Task: estimate the r²SCAN+rVV10 result for the reaction O-WF5* + H2Se → O-WF4(SeH)* + HF (co-reactant's ligand exchange; following O-H* + WF6 → O-WF5* + HF; the grafted W is bonded to one O of the surface) on hydroxylated α-cristobalite SiO$_2$(101) (single silanols, 4.9 OH/nm²) (computational cell spanning 1.63 nm^2).
Answer: highest occupied level of the slab (after the step, with any gaseous product gone, relative to vacuum) -7.37 eV, lowest unoccupied level of the slab (after the step, with any gaseous product gone, relative to vacuum) -5.18 eV and change in the cell's outward dipole (after the step, with any gaseous product gone, from the surface before the step) -0.10 e Å